Simulation summary

Formula	System	Method	Remark	QCC C_Q for In-115 [MHz]	η_Q
InGaZnO₄ (amorphous, low density, 5.53 g/cm³)	In atom (bonded to 4 O; 3.34 Å from the defect) at interstitial H (charge -1; as a hydroxyl; nearest metals Zn at 2.4 Å, Zn at 2.5 Å, Zn at 2.7 Å, In at 3.2 Å and Ga at 3.3 Å)	r2SCAN	such values missed their lab check, which had only other elements; a learned potential made the glass; it may ionize in a larger cell; metals trap two of the electrons, and in HSE06 such forms are almost never as stable as charge +1; includes a lasting rearrangement of the glass	-282	0.33